- C₉H₁₁CdCl₂NO₆ (P1̄): r2SCAN+rVV10 shifted to the HSE06 gap E_onset (direct absorption, α = 1/μm) 4.30 eV, computed onset energy in excess of the band gap E_g 0.05 eV, E_onset (direct absorption, α = 10/μm) 4.56 eV, direct absorption coefficient at 589 nm 0.00 per μm, ideal solar cell efficiency for a 0.5 μm thick absorber with direct absorption only 0.0 %
- Ge4 Mn1 Ni15 (P4/mmm): r2SCAN meta-GGA free-carrier plasma frequency 2.04 eV, rms electron group velocity at E_F 1.78 ×10⁵ m/s, resistivity–mean free path product (ρλ) 26.1 ×10⁻¹⁶ Ω m², smallest principal plasma frequency 1.56 eV, largest principal plasma frequency 2.24 eV, ρλ along the most favorable axis 21.7 ×10⁻¹⁶ Ω m²
- Cu5 Y4 Zr1 (P4/mmm): r2SCAN meta-GGA free-carrier plasma energy without interband screening 4.20 eV, lowest bare plasma energy over all polarisations 3.16 eV, lowest-energy plasmon 12.32 eV, LSPR quality factor −ε′/ε″ (λ = 633 nm) 0.41, total solar absorptance of an opaque surface 40 %, luminous transmittance T_lum for a 10 nm thin film 46 %
- ordered Cs₂.₇₅Li₀.₂₅MnO₄ (I4̄2m): r2SCAN+U magnetization M 0.00 μB per atom
- SrCrF5 (C2/c): r2SCAN+U shifted to the HSE06 gap n (E ∥ c, λ = 589 nm) 1.45, refractive index along the b axis at 589 nm 1.46, RI (589 nm, ⊥ bc plane) 1.48
- Au1 Ba2 Ga7 (P4̄m2): r2SCAN meta-GGA stiffness matrix element C11 85.7 GPa, stiffness matrix element C12 37.1 GPa, stiffness matrix element C13 43.4 GPa, stiffness matrix element C33 87.0 GPa, stiffness matrix element C44 29.9 GPa, stiffness matrix element C66 31.2 GPa
- Sr3SnRuO7 (I4mm): HSE06 hybrid DFT computed single-spin-channel band gap 1.46 eV
- Mo1 Ta2 Ti1 (Immm): r2SCAN meta-GGA shear modulus G 73.3 GPa, Young's modulus (Y) 194 GPa, Poisson's ratio 0.33, ρ 12.3 g/cm³, bulk modulus B 186 GPa, universal anisotropy factor A_U 0.18
- Be1 K1 Lu1 Se3 (Cmcm): r2SCAN+rVV10 volume 24.8 Å³/atom
- RuIr3 (Pm-3m): r2SCAN meta-GGA nearest-neighbour bond length d(Ru–Ir) 2.71 angstrom
- Ca3 Hg2 (P4/mbm): r2SCAN meta-GGA lightness (L*) 89, a* value 1, b* value 1, C* 1
- I3 K1 Li1 Tl1 (P2₁/m): r2SCAN+rVV10 avg. Bader vol. (K) 23.0 Å3, avg. Bader vol. (Li) 4.1 Å3, avg. Bader vol. (Tl) 34.0 Å3, avg. Bader vol. (I) 55.6 Å3
- Ni1 Pt2 Rh1 (I4/mmm): r2SCAN meta-GGA avg. Bader vol. (Ni) 10.1 Å3, avg. Bader vol. (Rh) 13.7 Å3, avg. Bader vol. (Pt) 16.0 Å3
- SrMgAg2Sn2 (P-3m1): r2SCAN meta-GGA ΔE_f -0.35 eV/atom
- Au15 Ca2 In2 (R3̄m): r2SCAN meta-GGA absorptive part ε_2 of the interband dielectric function averaged from 800 to 2500 nm 44
- ScMgPdAu (F-43m): r2SCAN meta-GGA absorption cross section per unit volume of a small sphere in water from 400 to 700 nm 34 μm²/μm³, absorption cross section per unit volume of a small sphere in water from 700 to 1350 nm 2.5 μm²/μm³
- F6 Na4 Pb1 (Cmcm): r2SCAN shifted to the HSE06 gap E_onset (direct absorption, α = 1/μm) 6.43 eV, computed onset energy in excess of the band gap E_g 0.29 eV, E_onset (direct absorption, α = 10/μm) 6.49 eV, direct absorption coefficient at 589 nm 0.00 per μm, ideal solar cell efficiency for a 0.5 μm thick absorber with direct absorption only 0.0 %
- S3 Sb1 Sc6 Se2 (C2/m): r2SCAN meta-GGA density of states at the Fermi level 0.44 per eV per atom
- Al7 Ge1 Sr2 (P4mm): r2SCAN meta-GGA absorptive part ε_2 of the interband dielectric function averaged from 800 to 2500 nm 23
- Cu3 Pt4 Sn1 (I4/mmm): r2SCAN meta-GGA electronic density of states N(E_F) with SO coupling 0.36 per eV per atom
- Tm5NiPb3 (P63/mcm): r2SCAN meta-GGA free-carrier plasma frequency 2.47 eV, rms electron group velocity at E_F 2.79 ×10⁵ m/s, resistivity–mean free path product (ρλ) 25.2 ×10⁻¹⁶ Ω m², smallest principal plasma frequency 1.96 eV, largest principal plasma frequency 3.25 eV, ρλ along the most favorable axis 16.6 ×10⁻¹⁶ Ω m²
- As4 Co1 Ru1 (P2/m): r2SCAN meta-GGA nearest-neighbour bond length d(Co–As) 2.35 angstrom, nearest-neighbour bond length d(Ru–As) 2.46 angstrom
- ordered Ta₀.₆₈₇₅Nb₀.₃₁₂₅ (Pm): r2SCAN meta-GGA shear modulus G 55.4 GPa, Young's modulus (Y) 152 GPa, Poisson's ratio 0.37, ρ 14.1 g/cm³, bulk modulus B 195 GPa, universal anisotropy factor A_U 0.00
- Al3 Nb5 (I4/mcm): r2SCAN meta-GGA (ρλ)_max (worst transport axis) 31.1 ×10⁻¹⁶ Ω m²